Computed values

According to r2SCAN, a free-standing 1.11 nm thick (10-10) film of Ni2Al3 (P-3m1) (10 atomic layers, both faces Al-terminated, 300 K, current along [1-210]) (remark: not checked against measurements) has a ballistic conductance per unit width at E − EF = -0.2 eV of 6.99 G₀/nm, a ballistic conductance per unit width at E − EF = -0.1 eV of 6.30 G₀/nm, a ballistic conductance per unit width at E − EF = +0.1 eV of 6.65 G₀/nm and a ballistic conductance per unit width at E − EF = +0.2 eV of 7.06 G₀/nm.

According to PBEsol on rescaled r²SCAN geometries, a free-standing 1.3 nm thick (0001) film of TaN (P-6m2) (conduction along [1-100] at 300 K, ordered array of 6.7 hydrogen adatoms per nm² on the upper face of 9 atomic layers ending in tantalum on both sides) (remark: not checked against measurements; a slightly lower magnetic state may exist) has a ballistic conductance per unit width at E − EF = -0.2 eV of 6.55 G₀/nm, a ballistic conductance per unit width at E − EF = -0.1 eV of 5.89 G₀/nm, a ballistic conductance per unit width at E − EF = +0.1 eV of 5.20 G₀/nm and a ballistic conductance per unit width at E − EF = +0.2 eV of 4.70 G₀/nm.

According to PBEsol on rescaled r²SCAN geometries, a free-standing 2.29 nm thick (100) film of ZrN (Fm-3m) (at 300 K, for charge transport in the [001] direction in a slab of 10 atomic planes) (remark: not checked against measurements) has a ballistic conductance per unit width at E − EF = -0.2 eV of 27.1 G₀/nm, a ballistic conductance per unit width at E − EF = -0.1 eV of 27.8 G₀/nm, a ballistic conductance per unit width at E − EF = +0.1 eV of 29.6 G₀/nm and a ballistic conductance per unit width at E − EF = +0.2 eV of 29.6 G₀/nm.

At the PBEsol on rescaled r²SCAN geometries level, a free-standing 1.21 nm thick (110) film of Rh (Fm-3m) (slab of 9 atomic layers, ordered H adlayer (9.8 atoms/nm²) on the top surface, 300 K, transport along [1-10]) (remark: not checked against measurements; functionals differ widely on its moments) shows a ballistic conductance normalised to width of 24.5 G₀/nm, a ballistic conductance per unit area of 1.58 ×10¹⁵ S/m², a ballistic conductance per unit area normalised by its bulk value of 0.678, a σ/σ_bulk (same constant τ) of 0.512 and a ballistic conductance normalised by that of the bare film for the same transport direction of 0.898.

According to PBEsol on rescaled r²SCAN geometries, a free-standing 1.12 nm thick (111) film of AlRu (Pm-3m) (conduction along [1-21] at 300 K, ordered array of 6.5 oxygen adatoms per nm² on the upper face of 13 atomic layers ending in aluminum on both sides) (remark: not checked against measurements) has a ballistic conductance per unit width at E − EF = -0.2 eV of 9.71 G₀/nm, a ballistic conductance per unit width at E − EF = -0.1 eV of 8.88 G₀/nm, a ballistic conductance per unit width at E − EF = +0.1 eV of 6.59 G₀/nm and a ballistic conductance per unit width at E − EF = +0.2 eV of 6.25 G₀/nm.

At the PBEsol + non-self-consistent spin-orbit coupling on rescaled r²SCAN geometries level, a free-standing 0.67 nm thick (0001) film of Re (P6_3/mmc) (at 300 K, for charge transport in the [1-100] direction in a slab of 3 atomic planes) (remark: not checked against measurements) shows a ballistic conductance normalised to width of 14.6 G₀/nm, a ballistic conductance per unit area of 1.69 ×10¹⁵ S/m², a ballistic conductance per unit area normalised by its bulk value of 1.74 and a σ/σ_bulk (same constant τ) of 1.75.

At the RPBE on rescaled r²SCAN geometries level, a free-standing 1.22 nm thick (100) film of AlPt (P2_13) (10-atomic-layer slab, both sides Al/Pt-terminated and cleaved 0.92 Å above the next Al/Pt plane, top side covered by an ordered H overlayer (4.2 atoms nm⁻²), at 300 K, current parallel to the less conductive in-plane <100> axis) (remark: not checked against measurements) shows a ballistic conductance normalised to width of 4.33 G₀/nm, a ballistic conductance per unit area of 0.272 ×10¹⁵ S/m², a ballistic conductance per unit area normalised by its bulk value of 1.17, a σ/σ_bulk (same constant τ) of 0.987 and a ballistic conductance normalised by that of the bare film for the same transport direction of 0.830.

According to RPBE on rescaled r²SCAN geometries, a free-standing 1.96 nm thick (0001) film of Ta2N (P-3m1) (12-atomic-layer slab, both surfaces Ta-terminated, unrelaxed spacing of 1.26 Å to the subsurface N layer, T = 300 K, transport along [11-20]) (remark: not checked against measurements) has a ballistic conductance per unit width at E − EF = -0.2 eV of 15.0 G₀/nm, a ballistic conductance per unit width at E − EF = -0.1 eV of 14.7 G₀/nm, a ballistic conductance per unit width at E − EF = +0.1 eV of 15.1 G₀/nm and a ballistic conductance per unit width at E − EF = +0.2 eV of 15.2 G₀/nm.

At the r2SCAN level, a free-standing 1.13 nm thick (11-20) film of MoP (P-6m2) (slab of 7 atomic layers, ordered N adlayer (5.6 atoms/nm²) on the top surface, 300 K, transport along [0001]) (remark: not checked against measurements; magnetic here, unlike the bulk, perhaps spuriously; functionals differ widely on its moments) shows a ballistic conductance normalised to width of 6.08 G₀/nm, a ballistic conductance per unit area of 0.416 ×10¹⁵ S/m², a ballistic conductance per unit area normalised by its bulk value of 0.567, a σ/σ_bulk (same constant τ) of 0.248, a majority-spin fraction of the ballistic conductance of 54 % and a ballistic conductance normalised by that of the bare film for the same transport direction of 0.900.

According to r2SCAN, a free-standing 2.95 nm thick (001) film of NbAs (I4_1md) (20-atomic-layer slab, asymmetrically terminated, topmost layer Nb, 300 K, J ∥ lower-σ in-plane <100> axis) (remark: not checked against measurements; magnetic here, unlike the bulk, perhaps spuriously) has a ballistic conductance per unit width at E − EF = -0.2 eV of 10.8 G₀/nm, a ballistic conductance per unit width at E − EF = -0.1 eV of 9.21 G₀/nm, a ballistic conductance per unit width at E − EF = +0.1 eV of 5.01 G₀/nm and a ballistic conductance per unit width at E − EF = +0.2 eV of 6.33 G₀/nm.

At the RPBE on rescaled r²SCAN geometries level, a free-standing 1.12 nm thick (101) film of Al2Cu (I4/mcm) (18-atomic-layer slab, both surfaces Al-terminated, unrelaxed spacing of 0.34 Å to the subsurface Cu layer, ordered O adlayer (4.3 atoms/nm²) on the top surface, T = 300 K, transport along [010]) (remark: not checked against measurements) shows a ballistic conductance per unit width at E − EF = -0.2 eV of 6.92 G₀/nm, a ballistic conductance per unit width at E − EF = -0.1 eV of 7.36 G₀/nm, a ballistic conductance per unit width at E − EF = +0.1 eV of 7.47 G₀/nm and a ballistic conductance per unit width at E − EF = +0.2 eV of 7.26 G₀/nm.

According to PBEsol + non-self-consistent spin-orbit coupling on rescaled r²SCAN geometries, a free-standing 0.8 nm thick (10-10) film of Al3Pt2 (P-3m1) (thickness 7 atomic layers, two Al-terminated surfaces, T = 300 K, I ∥ [1-210]) (remark: not checked against measurements) has a ballistic conductance per unit width at E − EF = -0.2 eV of 3.26 G₀/nm, a ballistic conductance per unit width at E − EF = -0.1 eV of 2.99 G₀/nm, a ballistic conductance per unit width at E − EF = +0.1 eV of 2.94 G₀/nm and a ballistic conductance per unit width at E − EF = +0.2 eV of 4.57 G₀/nm.

At the PBEsol on rescaled r²SCAN geometries level, a free-standing 2.85 nm thick (001) film of TaP (I4_1md) (non-symmetric slab, 20 layers of atoms with tantalum topmost, at 300 K, current parallel to the less resistive <100> axis in the film plane) (remark: not checked against measurements; functionals differ widely on its moments) shows a ballistic conductance normalised to width of 12.7 G₀/nm, a ballistic conductance per unit area of 0.346 ×10¹⁵ S/m², a ballistic conductance per unit area normalised by its bulk value of 6.79 and a σ/σ_bulk (same constant τ) of 4.85.

According to PBEsol + non-self-consistent spin-orbit coupling on rescaled r²SCAN geometries, a free-standing 2.97 nm thick (110) film of Al2Au (Fm-3m) (at 300 K, for charge transport in the [1-10] direction in a slab of 14 atomic planes) (remark: not checked against measurements) has a ballistic conductance normalised to width of 23.1 G₀/nm, a ballistic conductance per unit area of 0.604 ×10¹⁵ S/m², a ballistic conductance per unit area normalised by its bulk value of 0.907 and a σ/σ_bulk (same constant τ) of 0.780.

At the PBEsol + non-self-consistent spin-orbit coupling on rescaled r²SCAN geometries level, a free-standing 1.01 nm thick (110) film of AlNb3 (Pm-3n) (11-atomic-layer slab, both surfaces Nb-terminated, unrelaxed spacing of 0.92 Å to the subsurface Al layer, T = 300 K, transport along [1-10]) (remark: not checked against measurements; functionals differ widely on its moments) shows a ballistic conductance per unit width at E − EF = -0.2 eV of 9.30 G₀/nm, a ballistic conductance per unit width at E − EF = -0.1 eV of 8.75 G₀/nm, a ballistic conductance per unit width at E − EF = +0.1 eV of 6.36 G₀/nm and a ballistic conductance per unit width at E − EF = +0.2 eV of 3.96 G₀/nm.

At the RPBE on rescaled r²SCAN geometries level, a free-standing 3 nm thick (010) film of NiSi (Pnma) (slab of 18 atomic layers, ordered N adlayer (3.5 atoms/nm²) on the top surface, 300 K, transport along [001]) (remark: not checked against measurements) shows a ballistic conductance per unit width at E − EF = -0.2 eV of 12.9 G₀/nm, a ballistic conductance per unit width at E − EF = -0.1 eV of 13.4 G₀/nm, a ballistic conductance per unit width at E − EF = +0.1 eV of 13.7 G₀/nm and a ballistic conductance per unit width at E − EF = +0.2 eV of 14.5 G₀/nm.

According to r2SCAN, a free-standing 1.16 nm thick (110) film of Ta2Si (I4/mcm) (11-atomic-layer slab, both surfaces Ta-terminated, unrelaxed spacing of 0.75 Å to the subsurface Si layer, T = 300 K, transport along [1-1-1]) (remark: not checked against measurements) has a ballistic conductance per unit width at E − EF = -0.2 eV of 8.75 G₀/nm, a ballistic conductance per unit width at E − EF = -0.1 eV of 9.34 G₀/nm, a ballistic conductance per unit width at E − EF = +0.1 eV of 7.13 G₀/nm and a ballistic conductance per unit width at E − EF = +0.2 eV of 7.76 G₀/nm.

At the r2SCAN level, a free-standing 0.18 nm thick (100) film of Mo3Si (Pm-3n) (1 atomic layer, both faces Mo/Si-terminated, 300 K, current along the less conductive in-plane <100> axis) (remark: not checked against measurements; partly reconstructed from the ideal cut; magnetic here, unlike the bulk, perhaps spuriously; functionals differ widely on its moments) shows a ballistic conductance per unit width at E − EF = -0.2 eV of 0.824 G₀/nm, a ballistic conductance per unit width at E − EF = -0.1 eV of 0.247 G₀/nm, a ballistic conductance per unit width at E − EF = +0.1 eV of 0.247 G₀/nm and a ballistic conductance per unit width at E − EF = +0.2 eV of 0.880 G₀/nm.

According to PBEsol on rescaled r²SCAN geometries, a free-standing 0.76 nm thick (111) film of CoSi (P2_13) (12-layer film with dissimilar terminations: Co on top, cut 0.71 Å above the Si layer below it, 3 Cl/nm² ordered on the top surface, at 300 K with current in the [10-1] direction) (remark: not checked against measurements; functionals differ widely on its moments) has a ballistic conductance per unit width at E − EF = -0.2 eV of 2.94 G₀/nm, a ballistic conductance per unit width at E − EF = -0.1 eV of 2.90 G₀/nm, a ballistic conductance per unit width at E − EF = +0.1 eV of 2.66 G₀/nm and a ballistic conductance per unit width at E − EF = +0.2 eV of 2.89 G₀/nm.

According to r2SCAN, a free-standing 0.62 nm thick (111) film of NiSi2 (Fm-3m) (6-atomic-layer slab, both surfaces Si-terminated, unrelaxed spacing of 0.78 Å to the subsurface Ni layer, T = 300 K, transport along [1-21]) (remark: not checked against measurements; magnetic here, unlike the bulk, perhaps spuriously; another spin state competes) has a ballistic conductance normalised to width of 4.47 G₀/nm, a ballistic conductance per unit area of 0.557 ×10¹⁵ S/m², a ballistic conductance per unit area normalised by its bulk value of 0.975 and a majority-spin fraction of the ballistic conductance of 65 %.

At the PBEsol + non-self-consistent spin-orbit coupling on rescaled r²SCAN geometries level, a free-standing 0.66 nm thick (101) film of Pt2Si (I4/mmm) (6-atomic-layer slab, both surfaces Pt-terminated, unrelaxed spacing of 0.82 Å to the subsurface Si layer, T = 300 K, transport along [010]) (remark: not checked against measurements) shows a ballistic conductance normalised to width of 4.11 G₀/nm, a ballistic conductance per unit area of 0.486 ×10¹⁵ S/m², a ballistic conductance per unit area normalised by its bulk value of 1.01 and a σ/σ_bulk (same constant τ) of 0.860.

At the PBEsol on rescaled r²SCAN geometries level, a free-standing 0.5 nm thick (100) film of ScAl2 (Fd-3m) (N = 5 layers, Al-terminated both sides, T = 300 K, current along the poorer-conducting in-plane <110> axis) (remark: not checked against measurements) shows a ballistic conductance normalised to width of 2.88 G₀/nm, a ballistic conductance per unit area of 0.445 ×10¹⁵ S/m², a ballistic conductance per unit area normalised by its bulk value of 0.817 and a σ/σ_bulk (same constant τ) of 0.962.

At the PBEsol on rescaled r²SCAN geometries level, a free-standing 1.06 nm thick (110) film of AlOs (Pm-3m) (at 300 K, for charge transport in the [001] direction in a slab of 5 atomic planes) (remark: not checked against measurements) shows a ballistic conductance normalised to width of 15.4 G₀/nm, a ballistic conductance per unit area of 1.13 ×10¹⁵ S/m², a ballistic conductance per unit area normalised by its bulk value of 0.890 and a σ/σ_bulk (same constant τ) of 0.662.

At the r2SCAN level, a free-standing 1.9 nm thick (0001) film of VSi2 (P6222) (9 atomic layers, 300 K, current along [11-20]) (remark: not checked against measurements; magnetic here, unlike the bulk, perhaps spuriously) shows a ballistic conductance normalised to width of 6.48 G₀/nm, a ballistic conductance per unit area of 0.265 ×10¹⁵ S/m², a ballistic conductance per unit area normalised by its bulk value of 0.649, a σ/σ_bulk (same constant τ) of 0.721 and a majority-spin fraction of the ballistic conductance of 45 %.